Calculated properties

When a Si-for-P substitution (Si_{P}) in ordered chalcopyrite ZnSnP2 (1 in every 16 substituted) is calculated with DFT (r2SCAN), the substitution energy E_sub is 1.6 eV.